DFT results

Q: What does r²SCAN and r²SCAN+rVV10 give for Ta2O5 (No. 12)?
A: The clamped-ion dielectric permittivity ε(∞) is 4.74, the ionic part of the relative permittivity is 38.9, the index of refraction is 2.18, the birefringence is 0.296, the below-bandgap Fresnel reflectance is 0.137 and the electronic polarizability α_e is 12.7 Å³ per formula unit.
When Ta2O5 (phase not stated) is measured, the electronic permittivity is 4.84 (refractive index squared) and the refractive index is 2.24 (single crystal, at 514.5 nm).

Task: estimate the DFT (r2SCAN) result for GaZrSbO6 (No. 102).
Answer: powder d_eff 0.58 pm/V, max. d_SHG (all polarizations parallel) 1.39 pm/V and nonlinear optical Miller delta δ_M 0.017 pm/V

Q: What does r²SCAN+U give for Ca2NiTe4O10Cl2 (No. 2) (300 K)?
A: The median mean free path of heat-carrying phonons is 6.7 nm, the median group velocity of heat-carrying phonons is 2.0 km/s and the τ_median of heat-conducting phonons is 3.6 ps.

Task: estimate the HSE06 + SOC result for holes in inverse perovskite Ca3SnO.
Answer: Seebeck coefficient (1e+18 cm⁻³ doping, 600 K) 150 uV/K, Seebeck coefficient (1e+19 cm⁻³ doping, 600 K) 196 uV/K and Seebeck coefficient (1e+20 cm⁻³ doping, 600 K) 87 uV/K

Q: What does DFT (r2SCAN) give for Ca2Zr7O16 (No. 148) (remark: without LO-TO splitting)?
A: The highest-frequency Γ mode without LO–TO splitting is 786 cm⁻¹.

Task: estimate the DFT (r2SCAN) result for Ba2Nb2O7 (No. 36) (600 K).
Answer: median mean free path of heat-carrying phonons 1.9 nm, median group velocity of heat-carrying phonons 2.4 km/s and τ_median of heat-conducting phonons 1.2 ps

Task: estimate the HSE06 + SOC result for electrons in karrooite (MgTi2O5) (No. 63).
Answer: Seebeck coefficient (1e+18 cm⁻³ doping, 300 K) -658 uV/K, Seebeck coefficient (1e+19 cm⁻³ doping, 300 K) -460 uV/K, Seebeck coefficient (1e+20 cm⁻³ doping, 300 K) -265 uV/K and Seebeck coefficient (1e+21 cm⁻³ doping, 300 K) -88 uV/K

Q: What does DFT (r2SCAN) give for KBPO4F (No. 9)?
A: The isochoric specific heat capacity (298 K) is 0.750 J g⁻¹ K⁻¹.